near-interfacial W-on-In defect (H added) in Al2O3 (amorphous) on In2O3(001) (bixbyite), depth into In2O3 (bixbyite) from interface 1: 6.6 Å; TASK (remark: one site in one model; shallow levels aren't counted; the passivant doesn't stay bonded at the defect); stable charge with the Fermi level at the VBM of bixbyite In2O3 4 e; stable charge with the Fermi level at the CBM of bixbyite In2O3 1 e